Simulation summary

AuGaSnZr (Pmmm, orthorhombic), Zn(Ga), 1/8 substitution | HSE06 (remark: doubtful: it includes the strain energy of another functional's geometry) | substitution energy: -0.04 eV
InBi (indium bismuthide) (P4/nmm, tetragonal), P(In), 1/16 substitution | HSE06 | substitution energy: 0.96 eV
AlB2-type scandium diboride, W(Sc), 1/8 substitution | WC (remark: doubtful: it includes the strain energy of another functional's geometry) | substitution energy: 0.08 eV
L12 Co₃Ta, In(Co), 1/24 substitution | HSE06 | substitution energy: 1.22 eV
AsNi₅ (C2/m, monoclinic), Sb(As), 1/6 substitution | PBEsol | substitution energy: 0.55 eV
FeAl₃ (iron trialuminide) (P4₂/mnm, tetragonal), Ru(Fe), 1/8 substitution | mBEEF | substitution energy: -0.92 eV
Zn4S3Te (Cm), As substituting for S (site 5 of 6), 1 in 12 | r²SCAN+D4 | substitution energy: 2.17 eV
Be₂HgTe₆Zn₃ (Cm, monoclinic), S(Te) (site 6 of 6), 1/18 substitution | r²SCAN+SOC (remark: doubtful: it includes the strain energy of another functional's geometry) | substitution energy: -0.57 eV
AuBa₂S₃ (C2/m, monoclinic), As(Au), 1/5 substitution | SevenNet-0 (machine-learned potential) (remark: doubtful) | substitution energy: 0.20 eV
Ag₂Ga₂Se₃Te (C2, monoclinic), Ge(Ga), 1/8 substitution | PET-MAD-S 1.6 (machine-learned potential) | substitution energy: 1.55 eV
Ge₃IrLa₂ (P6/mmm, hexagonal), Ba(La) (next to 12 Ge), 1/8 substitution | PET-MAD-S 1.6 (machine-learned potential) | substitution energy: 0.69 eV
AsGa₂In₄N₅ (P1, triclinic), Si(Ga) (4-fold site), 1/4 substitution | HSE06 | substitution energy: 0.00 eV
CuAl2-type Ta2Ni (I4/mcm), Ag substituting for Ni, 1 in 8 | rMS-RPBEl (remark: doubtful: it includes the strain energy of another functional's geometry) | substitution energy: 2.31 eV
Sr2ScTaO6 (C2/m), Re substituting for Ta, 1 in 4 | HSE06 (remark: doubtful: two programs disagree under PBEsol) | substitution energy: 5.66 eV
MnN₂Ni (I4̄2d, tetragonal), Zn(Ni), 1/8 substitution | TM (remark: doubtful: it includes the strain energy of another functional's geometry) | substitution energy: 0.13 eV
At₂Bi₃LiO₄ (C2, monoclinic), N(O), 1/12 substitution | r²SCAN+D3(BJ)-ATM | substitution energy: 4.25 eV